crystal & space group & case & functional & density of electronic states g(E) within roughly 0.2 eV on either side of the Fermi level [states/eV per atom] \\
\hline
CuNiPdY$_3$Si$_3$ & P$\bar{6}$ & -2.4% (0001) biaxial strain & MS1 & 0.337 \\